| formula | space group | method | shear modulus [GPa] | Young's modulus [GPa] |
|---|---|---|---|---|
| hexagonal LiBeSb | P6_3mc | r2SCAN+rVV10 | 52 | 120 |
| tetragonal Ir2Pt4InSn | P4/mmm | PBEsol | 105 | 276 |
| trigonal LiCaAsO4 | P31c | r2SCAN | 39 | 100 |
| tetragonal YSiS | P4/nmm | r2SCAN | 59 | 146 |